Computed values

When triclinic ZrSn2Si3O12 [P1] is calculated with GGA-PBEsol, the mean electron mass is 0.63 electron masses.
We ran GGA-PBEsol on zinc-blende SiGe [F-43m] (-0.75% equibiaxial strain in (001)) and found that its mean electron mass is 0.26 electron masses.
When monoclinic Ge5Si9 [C2] (+1.6% equibiaxial strain in (001)) is calculated with GGA-PBE, the mean electron mass is 0.28 electron masses.
When monoclinic InGaAl2AsP2Sb [Pm] (applied [001]–[010] shear of +1.5%) is calculated with WC (remark: doubtful: the gap is so narrow that the bands may be inverted), the mean electron mass is 0.12 electron masses.